First-principles data

| compound | space group | theory | result |
|---|---|---|---|
| Hf6CoTe2 | P-62m | PBEsol | density of states within about 0.2 eV of the Fermi level 0.541 states/eV per atom; shear modulus (Hill average) 73.26 GPa; Young's modulus (Hill average) 186.2 GPa; elastic constant C11 226.1 GPa; elastic constant C12 94.18 GPa; elastic constant C13 90.31 GPa |
| Cu<sub>7</sub>V | Fm-3m, #225 | LDA | density of states within about 0.2 eV of the Fermi level 0.702 states/eV per atom; spin polarisation near the Fermi level 31.06 %; largest spin moment on one atom 1.870 μB |
| Ti<sub>2</sub>CGe MAX phase | P6<sub>3</sub>/mmc, #194 | vdW-DF-cx | density of states within about 0.2 eV of the Fermi level 0.402 states/eV per atom |
| AgCuPdSn | Pmmm | vdW-DF2 | density of states within about 0.2 eV of the Fermi level 0.364 states/eV per atom; mean Fermi velocity 8.969 10⁵ m/s |